Simulation summary

Within r2SCAN on HSE06 geometries, F replacing O paired with Zr replacing Y (F<sub>O</sub>–Zr<sub>Y</sub>) in cubic yttrium(III) oxide (charge +1, spin 1/2, on the Y site with 6 O at a mean 2.28 Å, about C1 symmetry, nucleus: O with 1 Zr at 2.06 Å and 3 Y at 2.27 to 2.33 Å, 2.06 Å from the atom with the most spin) is found to have a nuclear quadrupole coupling constant of ¹⁷O of 1.20 MHz and a Voronoi atomic spin population ρ of 0.072 electrons.

F replacing O paired with Si replacing Hf (F<sub>O</sub>–Si<sub>Hf</sub>) in monoclinic hafnium dioxide (charge 0, spin 1/2, on the O site with 3 Hf at a mean 2.08 Å, about C1 symmetry, nucleus: O with 1 Si at 1.72 Å and 2 Hf at 2.12 to 2.13 Å, 1.72 Å from the atom with the most spin) was studied in PBEsol on HSE06 geometries (remark: the sign means little, as η is near 1), where its nuclear quadrupole coupling constant of ¹⁷O equals -2.32 MHz.

Mn on Zr's site in monoclinic ZrO2 (space group P21/c) (charge -2, spin 5/2, about C1 symmetry, nucleus: O with 2 Zr at 1.98 to 2.07 Å and 1 Mn at 2.12 Å, 2.12 Å from the atom with the most spin) was studied in r2SCAN on HSE06 geometries, where its nuclear quadrupole coupling constant of ¹⁷O equals -0.76 MHz and its Voronoi atomic spin population ρ equals 0.050 electrons.

Within HSE06, Re replacing Ti (Re<sub>Ti</sub>) in rutile (titania) (charge 0, spin 3/2, about D2h symmetry, nucleus: O with 2 Ti at 1.95 Å and 1 Re at 2.00 Å, 2.0 Å from the atom with the most spin, mean of 4 alike) (remark: the sign means little, as η is near 1) is found to have a nuclear quadrupole coupling constant of ¹⁷O of 2.75 MHz and a quadrupolar asymmetry parameter η<sub>Q</sub> of 1.

Ru replacing Al (Ru<sub>Al</sub>) in alpha-aluminium oxide (charge +1, spin 1, about C1 symmetry, nucleus: O with 3 Al at 1.86 to 2.02 Å and 1 Ru at 1.95 Å, 1.95 Å from the atom with the most spin) was studied in HSE06 (remark: the sign means little, as η is near 1), where its nuclear quadrupole coupling constant of ¹⁷O equals 3.82 MHz and its quadrupolar asymmetry parameter η<sub>Q</sub> equals 0.93.

Within HSE06, La replacing Hf paired with La replacing Hf (La<sub>Hf</sub>–La<sub>Hf</sub>) in zircon-type hafnium orthosilicate (charge -1, spin 1/2, about C2h symmetry, nucleus: O with 1 Si at 1.61 Å and 2 La at 2.33 to 2.38 Å, with the most spin, mean of 2 alike) (remark: the sign means little, as η is near 1) is found to have a nuclear quadrupole coupling constant of ¹⁷O of -4.41 MHz and a quadrupolar asymmetry parameter η<sub>Q</sub> of 0.94.

Within r2SCAN on HSE06 geometries, W replacing Hf (W<sub>Hf</sub>) in HfZrO<sub>4</sub> (hafnium zirconate) (space group No. 7) (polar orthorhombic phase, Hf and Zr in alternate (001) planes, charge -2, spin 1, about C1 symmetry, nucleus: O with 2 Zr at 2.12 to 2.24 Å, 1 W at 2.18 Å and 1 Hf at 2.24 Å, 2.18 Å from the atom with the most spin) (remark: this charge is never the stable one; the sign means little, as η is near 1) is found to have a nuclear quadrupole coupling constant of ¹⁷O of 1.37 MHz.

S replacing O paired with an O vacancy (S<sub>O</sub>–V<sub>O</sub>) in ZnO (zinc(II) oxide) (charge +1, spin 1/2, about Cs symmetry, nucleus: O with 4 Zn at 1.93 to 2.00 Å, 3.71 Å from the atom with the most spin, mean of 2 alike) was studied in r2SCAN on HSE06 geometries (remark: this charge is never the stable one), where its nuclear quadrupole coupling constant of ¹⁷O equals -0.85 MHz and its Voronoi atomic spin population ρ equals 0.023 electrons.